formula, system, method, A_iso(¹³C) [MHz], axial component b of the carbon-13 hyperfine tensor (A∥ = a + 2b) [MHz], spin density integrated over the atom's Voronoi cell [electrons]
diamond (carbon), "C self-interstitial next to substitutional Ge, charge -1, spin 1/2, about Cs symmetry, nucleus: C with 3 C at 1.40 to 1.44 Å and 1 Ge at 1.81 Å, 1.4 Å from the atom with the most spin", DD-PBE0 on HSE06 geometries, -26.0, -1.46, 0.001